Computed values

formula  system  functional  remark  log10 of the uptake rate on TiN(100) over that on Si3N4 (150 °C)  log10 of the uptake rate on TiN(100) over that on Si3N4 (250 °C)  log10 of the uptake rate on TiN(100) over that on Si3N4 (350 °C)
bare (100)-oriented TiN relative to amorphous Si3N4 with surface group densities of 4.3 nm⁻² for NH2 and 4.3 nm⁻² for NH  initial uptake of tricarbonyl(trimethylenemethane)ruthenium after the inhibitor acetic acid (100 Pa; a full layer wherever it stays), partial pressure of the precursor: 10 Pa  transition-state theory on optB88-vdW//r²SCAN+rVV10 (no better than guessing on published processes)  r2SCAN+rVV10 missed its lab check on sticking probabilities; first steps on ideal surfaces, not a film's selectivity; one patch of a glass that a learned potential made; the slab has a lower form; this approach missed its lab check on selectivity; uptake on Si3N4 is rough; uptake on TiN(100) may be too low  -22.5  -18.6  -15.9